orthorhombic CoPt2Zn (space group #65) by r2SCAN with spin–orbit coupling -> Co orbital moment for magnetization along the c axis 0.045 μ_B
triclinic Sr2MnN3 (space group #2) by r2SCAN with spin–orbit coupling -> Mn orbital magnetic moment (spin quantization axis along [1 0.63 0.37]) -0.010 μ_B, Mn orbital magnetic moment (spin quantization axis along [−0.58 1 −0.39]) -0.011 μ_B
tetragonal EuMg3SiN4 (space group #88) by r2SCAN with spin–orbit coupling -> Eu orbital moment for magnetization along the c axis -0.026 μ_B, Eu orbital moment for magnetization along the a axis -0.046 μ_B
orthorhombic ZnAlCrS4 (space group #74) by r2SCAN with spin–orbit coupling -> Cr orbital moment for magnetization along the b axis -0.016 μ_B, Cr orbital moment for magnetization along the c axis -0.016 μ_B
hexagonal ScMn6Sn2Ge4 (space group #191) by r2SCAN with spin–orbit coupling -> Mn orbital moment for magnetization along the c axis 0.022 μ_B, Mn orbital moment for magnetization along the a axis 0.019 μ_B
Bi6MnTe10 (space group R-3m) by r2SCAN with spin–orbit coupling -> Mn orbital moment for magnetization along the c axis 0.025 μ_B, Mn orbital moment for magnetization along the a axis 0.022 μ_B
Mn2Cu2Al3 (space group Cmmm) by r2SCAN with spin–orbit coupling -> Mn orbital moment for magnetization along the c axis 0.009 μ_B, Mn orbital magnetic moment (spin quantization axis along [1 −0.01 0]) 0.014 μ_B
orthorhombic MoCrCoIr (space group #47) by r2SCAN with spin–orbit coupling -> Ir orbital moment for magnetization along the a axis -0.003 μ_B
tetragonal Co2HfIn (space group #123) by r2SCAN with spin–orbit coupling -> In orbital moment for magnetization along the c axis -0.001 μ_B, In orbital moment for magnetization along the a axis -0.004 μ_B
ZrCrIn5 (space group P4/mmm) by r2SCAN with spin–orbit coupling -> Cr orbital moment for magnetization along the a axis -0.017 μ_B
stannite-type Cu2MnSnSe4 by r2SCAN with spin–orbit coupling -> Mn orbital magnetic moment (spin quantization axis along [0 0.05 1]) 0.013 μ_B, Mn orbital moment for magnetization along the a axis 0.011 μ_B
hexagonal Sc6FeGe2 (space group #189) by r2SCAN with spin–orbit coupling -> Fe orbital moment for magnetization along the c axis 0.043 μ_B, Fe orbital moment for magnetization along the a axis 0.045 μ_B